Computed values

Q: What does r2SCAN+U give for a substitutionally disordered alloy of Mg₀.₈Ni₀.₂Au₂F₈ [P2₁/c]?
A: The mean separation between nearest-neighbor nickel and fluorine atoms is 2.01 angstrom and the mean separation between nearest-neighbor magnesium and fluorine atoms is 2.00 angstrom.

Task: estimate the r2SCAN result for a dilute Al impurity in As₂LaRu₂ [I4/mmm] (remark: it replaces As).
Answer: enthalpy of solution at saturation 0.95 eV and misfit volume ΔV -0.1 Å³ per solute atom

Q: What does r2SCAN+rVV10 give for a (101̄1) slab of As₂CdSn₂ [R3̄m] (half a layer of Cd termination above Sn)?
A: The surface energy γ is 0.7 J m-2.

Task: estimate the r2SCAN result for a (110) slab of MgRh₄ [I4/m] (half a layer of Mg termination above Rh).
Answer: vacuum work function 3.7 eV

Q: What does r2SCAN with HSE06 band edges give for Al₂MgO₆Ti [R3]?
A: The p-type doping limit above the VBM is 2.40 eV and the n-type doping limit below the CBM is 1.05 eV.

Q: What does r2SCAN+U give for a (100) slab of LaNaNiO₆W [P2₁/m] (2 O termination above O and LaNiW)?
A: The surface energy γ is 1.2 J m-2.

Q: What does HSE06 give for a complex of an Al atom occupying a Hf lattice site and an Al atom occupying a Hf lattice site in monoclinic HfO₂ [P2₁/c]?
A: The metastable (0/+) defect level above the top of the valence band is 0.22 eV, the metastable (0/+) defect level below the bottom of the conduction band is 5.46 eV, the metastable (-/0) defect level above the top of the valence band is 2.37 eV, the metastable (-/0) defect level below the bottom of the conduction band is 3.32 eV, the metastable (2-/-) defect level above the top of the valence band is 1.18 eV and the metastable (2-/-) defect level below the bottom of the conduction band is 4.50 eV.

Q: What does HSE06 give for a Na vacancy in AsCdNa [Pnma]?
A: The (-/0) defect level above the top of the valence band is 0.02 eV and the (-/0) defect level below the bottom of the conduction band is 0.22 eV.

Task: estimate the r2SCAN+rVV10 with HSE06 band edges result for a Te vacancy in AgAlHg₂Te₄ [I4̄2m].
Answer: (0/2+) defect level above the top of the valence band 0.18 eV and (0/2+) defect level below the bottom of the conduction band 0.79 eV

Task: estimate the HSE06 result for a Fe atom occupying an In lattice site in Bi₃InO₆ [R3̄] (site 3a: 0 0 0).
Answer: (+/2+) defect level above the top of the valence band 0.14 eV, (+/2+) defect level below the bottom of the conduction band 3.25 eV, (0/+) defect level above the top of the valence band 0.32 eV, (0/+) defect level below the bottom of the conduction band 3.06 eV, (-/0) defect level above the top of the valence band 2.13 eV and (-/0) defect level below the bottom of the conduction band 1.25 eV

Q: What does r2SCAN with HSE06 band edges give for Mg on La's site in La6MoO12 [R-3] (in the growth that favours it most)?
A: The formation energy in the +2 charge state with the Fermi level at the valence band maximum is 0.12 eV, the formation energy in the +1 charge state with the Fermi level at the valence band maximum is 0.81 eV, the formation energy in the 0 charge state with the Fermi level at the valence band maximum is 2.36 eV and the formation energy in the -1 charge state with the Fermi level at the valence band maximum is 3.39 eV.

Q: What does r2SCAN give for a (110) slab of In₈Pb₇Sr₂₁ [Fm3̄m] (Sr termination above 2 Pb, 2 Sr and 4 Sr)?
A: The vacuum work function is 3.2 eV.

Task: estimate the r2SCAN result for a (110) slab of AsB₂P [P4̄m2] (half a layer of B termination above AsP).
Answer: depth of empty surface states below the conduction band minimum 1.21 eV and average surface stress (fxx + fyy)/2 (positive in tension) 2.1 N/m

Q: What does HSE06 give for a random alloy of PbTe0.629S0.371 [Fm-3m]?
A: The calculated band-gap bowing is -0.14 eV.

Task: estimate the r2SCAN+rVV10 with HSE06 band edges result for a N atom occupying a Se lattice site in beta-InSe (under the most favorable growth conditions for the defect).
Answer: formation energy in the +1 charge state with the Fermi level at the valence band maximum 3.32 eV, formation energy in the 0 charge state with the Fermi level at the valence band maximum 2.53 eV and formation energy in the -1 charge state with the Fermi level at the valence band maximum 2.93 eV

Q: What does r2SCAN+rVV10 with HSE06 band edges give for Fe on Sc's site in Sc2CF2 [P-3m1] (remark: further charges may be stable)?
A: The spectral width of the emission at T = 300 K (h⁺ capture, initial q = -1) is 0.48 eV.

Q: What does r2SCAN give for a (101) slab of Cu₃NbO₄ [I4̄2m] (half a layer of Cu termination above O)?
A: The azimuthally averaged mean surface stress (tensile > 0) is -0.7 N/m.

Task: estimate the r2SCAN result for a (010) slab of NbSi [Cmcm] (Si termination above Nb).
Answer: average surface stress (fxx + fyy)/2 (positive in tension) 4.3 N/m

Q: What does r2SCAN+rVV10 give for a (100) slab of F₅P [I4/m] (half a layer of F termination above F, from the bulk band edges)?
A: The ionisation energy is 10.6 eV.